Calculated properties

crystal	space group	functional	ε_s
rhombohedral WSTe	R3m, rhombohedral	PBE+D3(BJ)	15.9